| Formula | Symmetry | Method | Remark | Magnetic moment [μB per atom] |
|---|---|---|---|---|
| CaCuFSe | P4/nmm, #129 | DFT (r2SCAN) | - | 0.0 |
| CuO6Y3 | P-1, #2 | r2SCAN+U | - | 0.0 |
| N4Sr4Zr | P-1, #2 | DFT (r2SCAN) | - | 0.0 |
| hexagonal perovskite Ba5Nb4O15 | - | r2SCAN+rVV10 | - | 0.0 |
| Ag2LaZn3 | P6/mmm, #191 | DFT (r2SCAN) | - | 0.0 |
| Al11LaMn | C2/m, #12 | DFT (r2SCAN) | - | 0.0 |
| La36Mo5O72W | P-1, #2 | DFT (r2SCAN) | - | 0.0 |
| NbO5V | Pnma, #62 | DFT (r2SCAN) | - | 0.0 |
| Al2Cu3Li3 | R3m, #160 | DFT (r2SCAN) | - | 0.0 |
| Pb(HCO2)2 | P212121 | r2SCAN+rVV10 | - | 0.0 |
| Ge3NdV | P63/mmc, #194 | DFT (r2SCAN) | 4f moments left out | 0.0 |
| MgN2Zr | P3m1, #156 | DFT (r2SCAN) | - | 0.0 |
| SrZnPF | P4/nmm | r2SCAN+rVV10 | - | 0.0 |
| AlC3Ti4 | P63/mmc, #194 | DFT (LDA) | - | 0.0 |
| LaO6Tl3 | P21/m, #11 | DFT (r2SCAN) | - | 0.0 |
| Mo31S64Zr | P-6m2, #187 | r2SCAN+rVV10 | - | 0.0 |
| CrCu8In7S8Se8 | C2, #5 | HSEsol | - | 0.1 |
| Ni6O7 | P-1 | r2SCAN+U | - | 0.0 |
| Al2O5Sr2 | Ima2, #46 | hybrid DFT (HSE06) | - | 0.0 |
| CuPrSn2 | Cmcm, #63 | DFT (r2SCAN) | 4f moments left out | 0.0 |
| NTiZr3 | C2/m, #12 | DFT-PBEsol | - | 0.0 |
| ThGe2 | Cmmm | DFT (r2SCAN) | - | 0.0 |
| MgPSSe2 | C2/m, #12 | HSE06+D3 | - | 0.0 |
| Nb12Te16Tl | Cm, #8 | r2SCAN+rVV10 | - | 0.0 |
| AlGaS4Sr | P4/nbm, #125 | DFT (r2SCAN) | - | 0.0 |
| Ta3W13 | Amm2, #38 | DFT (r2SCAN) | - | 0.0 |
| C2GaHf4 | P63/mmc, #194 | DFT (r2SCAN) | - | 0.0 |
| Sc2Si4Tc3 | P21/c, #14 | DFT (r2SCAN) | - | 0.0 |
| ordered Rb0.75Na0.25 | P63/mmc, #194 | r2SCAN+rVV10 | - | 0.0 |
| O10SnTi4 | P42/mnm, #136 | r2SCAN+rVV10 | - | 0.0 |
| OsS16W7 | Cm, #8 | HSE06+D3 | - | 0.1 |
| IrO6Ru2 | P321, #150 | DFT (r2SCAN) | - | 0.1 |